- CdGeAs2 (P3m1), at 2 GPa: LDA volume 24.0 Å³/atom